## near-interfacial V_O defect with one N atom added, a-HfO2 on a-In2O3, 1.0 Å into the amorphous HfO2 from interface 1
HISS results
remark: one site in one model; shallow levels aren't counted; includes a wider rearrangement of the stack
stable charge state at the VBM of amorphous In2O3: 4 e
equilibrium defect charge in the n-type limit, E_F = E_C of amorphous In2O3: -1 e